Computed values

Compound	Symmetry	Case	Method	Remark	Result
InMnTiS$_{3}$	No. 63	neutral In on the Ti site (InTi), 36-atom host supercell	DFT-PBEsol	not the ground state	average outward displacement of the defect's nearest neighbors 0.108 angstrom; largest host-atom relaxation distance 0.140 angstrom
Ba$_{3}$SiS$_{3}$O$_{2}$	No. 35	-	DFT-PBEsol	-	average volume per atom 25.1 Å³/atom
La$_{3}$CoGaS$_{7}$	No. 173	neutral interstitial Cu (Cu$_{\mathrm{i}}$), 24-atom host supercell	DFT-PBEsol	-	net magnetic moment of the simulation cell (spin only) 5 Bohr magnetons; largest atomic spin magnetic moment 2.017 Bohr magnetons
Ta$_{3}$Cu$_{2}$Al$_{3}$	No. 156	-	DFT (r2SCAN)	-	average volume per atom 16.4 Å³/atom